compound, system, theory, remark, Φn (P pointing away from the interface) [eV], electron SBH at the interface on the head side of the polarization vector [eV], p-type SBH (polarization away from the interface) [eV], p-type Schottky barrier with polarisation pointing towards the interface [eV]
"short-circuited Pt/o-Hf0.5Zr0.5O2/Pt heterostructure (polar Pca2_1 phase, all layers (111)-oriented)", "6 cation planes thick, ordered alloy, fcc Pt strained to fit the film, abrupt single-domain model, polarization counted from cubic fluorite, with Ta in place of all the outermost cations and 1/2 O added for each outermost cation at its top interface, polarized toward the top interface", r2SCAN+rVV10, the same calculation in HSE06 missed its lab check; an electrode reconstructed, 2.27, 1.99, 2.32, 2.59
"TaN/o-Hf0.5Zr0.5O2/TaN stack in short circuit ((001)-oriented Pca2_1 film, Ta-terminated (111) electrodes)", "8 cation planes thick, ordered alloy, rock-salt TaN strained to fit the film, abrupt single-domain model, polarization counted from cubic fluorite, with 1 O added for each outermost cation at its top interface, polarized away from the top interface", LDA on r2SCAN+rVV10 geometries, the same calculation in HSE06 missed its lab check, 0.69, 1.51, 3.32, 2.50
a shorted capacitor of polar (Pca21) Hf0.5Zr0.5O2 (001) between N-ended TiN(111) electrodes, "8 cation planes thick, ordered alloy, rock-salt TiN strained to fit the film, abrupt single-domain model, polarization counted from cubic fluorite, with 1/2 O added and 1/2 H added for each outermost cation at its top interface, polarized toward the top interface", RPBE on r2SCAN+rVV10 geometries, the same calculation in HSE06 missed its lab check; an electrode reconstructed, 1.91, 2.18, 2.24, 1.98